Computed values

Q: What does hybrid DFT (HSE06) give for the (10-10) surface of ZrTaCSn [#164] (slab thickness = 11.4 Å)?
A: The calculated bandgap energy is 0.00 eV.

Q: What does hybrid DFT (HSE06) give for the (001) surface of BiRhCa [#62] (slab thickness = 15.9 Å)?
A: The calculated bandgap energy is 0.00 eV.

Q: What does DFT (r2SCAN) give for the (100) surface of FeRuTi₆ [#139] (slab thickness = 6.3 Å)?
A: The calculated bandgap energy is 0.00 eV.

Q: What does hybrid DFT (HSE06) give for the (010) surface of ordered W₀.₂Mo₀.₈Ge₂ [#69] (slab thickness = 8.2 Å)?
A: The calculated bandgap energy is 0.00 eV.

Task: estimate the PBEsol+DMFT result for Pt₂V₅Ti [#115].
Answer: calculated bandgap energy 0.00 eV

Task: estimate the r2SCAN+D4 result for the (010) surface of Zn₂CdO₃ [#9] (slab thickness = 10.1 Å).
Answer: calculated bandgap energy 0.99 eV

Q: What does DFT (r2SCAN) give for CoPt₃Fe₄ [#2]?
A: The calculated bandgap energy is 0.00 eV.

Task: estimate the hybrid DFT (HSE06) result for the (11-20) surface of LaAuAsH [P3m1] (13.0 Å film).
Answer: calculated bandgap energy 0.42 eV

Task: estimate the WC result for NbCoC2 [P4/mmm].
Answer: calculated bandgap energy 0.00 eV

Task: estimate the DFT (r2SCAN) result for Ga4S4TeSe [Imm2].
Answer: calculated bandgap energy 2.46 eV

Q: What does DFT-PBEsol give for V₂NbWC₃ [#8]?
A: The calculated bandgap energy is 0.00 eV.

Q: What does hybrid DFT (HSE06) give for the (11-20) surface of Mo₂ZrSiC₄ [#156] (slab thickness = 3.4 Å)?
A: The calculated bandgap energy is 0.00 eV.